Calculated properties

Mg3GaSn4 [Pmmm], neutral Sn-on-Ga antisite, 32-atom cell by PBEsol -> electronic density of states near the Fermi level (within about 0.4 eV) 0.456 states/eV per atom
Hf3GaN2 [P63/mmc], Si substituting for Ga, 12.5% Si by HSE06 -> electronic density of states near the Fermi level (within about 0.4 eV) 0.253 states/eV per atom